## HfC in Fm-3m, Mn on C's site
RPBE on r²SCAN geometries results
remark: not checked against measurements
solution energy (against bulk Mn and diamond): 6.23 eV

## Ni2Si in Pnma, Ca at the Ni position, most stable of the symmetry-inequivalent sites, chemical-potential limits from the pure elements or the onset of spontaneous vacancies, other compounds neglected
optB86b-vdW on r²SCAN geometries results
remark: not checked against measurements
solution energy (Ni-rich, Ca from bulk Ca): 2.32 eV
solution energy (Si-rich, Ca from bulk Ca): 1.51 eV

## an extra Sn atom in amorphous LaAlO3, charge +3, Fermi level at mid-gap, mean over cells' lowest sites
r2SCAN meta-GGA results
remark: not checked against measurements; a learned potential made the glass
solution energy (against bulk Sn): 1.82 eV
solution energy (against a free Sn atom): -1.30 eV

## TiTaN2 in I41/amd, interstitial Na, an ordered alloy
r2SCAN meta-GGA results
remark: not checked against measurements; it pushes an atom of Ti off its site
solution energy (against bulk Na): 8.18 eV